DFT results

Within r²SCAN, a Zn atom (bonded to 4 O at 1.89 to 2.27 Å) in low-density a-InGaZnO₄ model with ρ = 5.53 g·cm⁻³ (pristine, quenched model 6) (remark: such values missed their lab check; a learned potential made the glass) is found to have a ⁶⁷Zn quadrupolar coupling constant C_Q of 45.8 MHz and an asymmetry ηQ of the quadrupole coupling tensor of 0.44. Within r2SCAN with semicore states, a Zn atom (bonded to 4 O at 1.90 to 2.23 Å) in amorphous multicomponent oxide with In, Ga and Zn cations in a mole ratio of 1:1:2 (pristine, quenched model 3) (remark: such values missed their lab check; a learned potential made the glass; the sign means little, as η is near 1) is found to have a ⁶⁷Zn quadrupolar coupling constant C_Q of -34.0 MHz.